First-principles data

## Au7AgIn2Sn2 (space group C2/m), Al_Sn, 1 in 4
hybrid DFT (HSE06) results
substitutional energy: 0.17 eV

## wurtz-stannite AgCd2GaS4, Ni_Ga, 1 in 4
r2SCAN+rVV10 results
remark: doubtful: it includes the strain energy of another functional's geometry
substitutional energy: 2.21 eV